DFT results

Calculations on a 2D sheet of BiSbSTe₂ (biaxially strained in plane by +4.5%) with DFT-r2SCAN yield an E(ε) − E(0) of 30.53 meV/atom and an average in-plane stress σ2D (+ tensile, − compressive) of 3.372 N/m. Calculations on tetragonal Pb₂TiSnO₆ [I4mm, no. 107] (uniaxially strained by +1% along [100]) with DFT-PBEsol yield an E(ε) − E(0) of 0.739 meV/atom and an applied uniaxial stress (σ > 0 for tension) of 2.033 GPa. Calculations on CdZnW2O8 [P2] (+3% biaxial strain in the (100) plane, other dimensions held) with PET-OMat-S (machine-learned potential) yield an E(ε) − E(0) of 18.01 meV/atom and a mean in-plane stress (negative in compression) of 6.948 GPa. With DFT-PBEsol, we obtain for a 2D sheet of BiCl₃ (biaxially strained in plane by +2.4%) an E(ε) − E(0) of 2.788 meV/atom and an average in-plane stress σ2D (+ tensile, − compressive) of 0.424 N/m. Calculations on cubic perovskite CsCdF₃ (shear strain of +1.2% between the [001] and [110] directions) with DFT-PBE yield an E(ε) − E(0) of 0.174 meV/atom and a shearing stress of 0.244 GPa. Calculations on Mo2SSe2Te [P21/m] (-1.2% biaxial strain in the (001) plane) with PET-OMAD-S+D3(BJ) (machine-learned potential) yield an E(ε) − E(0) of 3.599 meV/atom and a mean in-plane stress (negative in compression) of -2.528 GPa. With MACE-MPA-0 (machine-learned potential), we obtain for tetragonal GeSi₅N₈ [I4̄, no. 82] ((001)-plane biaxial strain: +2%) an E(ε) − E(0) of 8.659 meV/atom and a mean in-plane stress (negative in compression) of 6.906 GPa. With SevenNet-l3i5 (machine-learned potential), we obtain for M'-LuTaO₄ [P2/c, no. 13] (uniaxially strained by +1.5% along [010]) an E(ε) − E(0) of 0.807 meV/atom and an applied uniaxial stress (σ > 0 for tension) of 1.425 GPa.